a-InGaZnO4 at a low density of 4.75 g/cm³, Zn atom (bonded to 4 O; 3.59 Å from the defect) at an O vacancy holding one H (charge -1; as H on metal; the missing O was bonded to 2 In and 1 Zn; nearest metals In at 2.1 Å, In at 2.1 Å, Zn at 2.2 Å, Zn at 2.7 Å and Zn at 3.6 Å) by DFT-r2SCAN (remark: not checked against measurements; a learned potential made the glass; metals trap two of the electrons, and in HSE06 such forms are almost never as stable as charge +1; without the cell's charged background, about 0.2 eV higher per unit of positive charge; with the core hole its sign may differ) → initial-state ΔBE(Zn 1s) vs. the Zn mean in the defect-free film -0.17 eV, initial-state Zn 1s core-level shift (CLS) from the same atom's binding energy in the pristine structure -0.25 eV
amorphous oxide of In and Zn in the atomic ratio 1:3, Zn atom (bonded to 3 O; to 4 O without the defect; 2.13 Å from the defect) at an O vacancy holding one H (charge -1; as H on metal; the missing O was bonded to 1 In and 3 Zn; nearest metals In at 1.4 Å, Zn at 1.8 Å, Zn at 2.1 Å, Zn at 2.7 Å and Zn at 3.3 Å) by DFT-r2SCAN (remark: not checked against measurements; a learned potential made the glass; it may ionize in a larger cell; metals trap two of the electrons, and in HSE06 such forms are almost never as stable as charge +1; without the cell's charged background, about 0.2 eV higher per unit of positive charge; with the core hole its sign may differ) → initial-state ΔBE(Zn 1s) vs. the Zn mean in the defect-free film 0.42 eV, initial-state Zn 1s core-level shift (CLS) from the same atom's binding energy in the pristine structure 0.81 eV